Calculated properties

- Nb2WTaC4 (Cm): GGA-PBEsol ΔEf -0.22 eV per atom
- MgPd5P (P4/mmm): r2SCAN meta-GGA ΔEf -0.61 eV per atom
- antimony selenide (Sb2Se3) (R-3c): r2SCAN meta-GGA ΔEf -0.18 eV per atom; vs lab value: Sb2Se3 (Pnma): formation enthalpy = -127.7 kJ/mol (298 K)
- Sc2FeRuIn2 (Amm2): GGA-PBEsol ΔEf -0.28 eV per atom
- Mg2TiSn (P4/mmm): DFT-LDA ΔEf -0.14 eV per atom
- Ta4W (R-3m): PET-OMat-S (machine-learned potential) ΔEf -0.04 eV per atom
- Ga3Al3N2As4 (P3m1): r2SCAN meta-GGA ΔEf -0.33 eV per atom
- Co3PtSi4 (R3): DFT-LDA ΔEf -0.64 eV per atom
- Rh4IrAl5 (P4/mmm): rev-vdW-DF2 (remark: doubtful: it includes the strain energy of another functional's geometry) ΔEf -1.02 eV per atom
- BaAuSn (P63/mmc): HSE06 hybrid DFT (remark: doubtful: it includes the strain energy of another functional's geometry) ΔEf -0.70 eV per atom
- Ag2TiSe3 (Imm2): optB88-vdW ΔEf -0.51 eV per atom
- Sr2NiI6 (C2/m): r2SCAN meta-GGA (remark: doubtful: it includes the strain energy of another functional's geometry) ΔEf -1.49 eV per atom
- Heusler Rh2CuSn (Fm-3m): RPA@r2SCAN ΔEf -0.42 eV per atom
- CuAu2Ag6Sn3 (C2/m): GGA-PBEsol ΔEf -0.03 eV per atom
- NbTi3Si4 (Pmm2): DFT-LDA (remark: doubtful: it includes the strain energy of another functional's geometry) ΔEf -0.52 eV per atom
- Ca2PtAuP2 (P-6m2): r2SCAN meta-GGA ΔEf -1.13 eV per atom
- In4PN2Sb (Pm): PET-OMAD-S (machine-learned potential) ΔEf 0.07 eV per atom
- LaRhSi3 (I4mm): r2SCAN+rVV10+SOC ΔEf -0.88 eV per atom
- ordered Sc0.5Ga0.5N (Cm): RPA@r2SCAN ΔEf -1.13 eV per atom
- Ge3P4 (Fd-3m): GGA-PBEsol ΔEf 0.22 eV per atom
- ordered ZnS0.25Te0.75 (I-42m): GGA-PBEsol ΔEf -0.48 eV per atom
- Na2LaTlI6 (R3): r2SCAN+D4 ΔEf -1.63 eV per atom
- Ga2AlP3 (C222): r2SCAN meta-GGA ΔEf -0.60 eV per atom
- GaAl2N2P (Cm): GGA-PBEsol ΔEf -0.78 eV per atom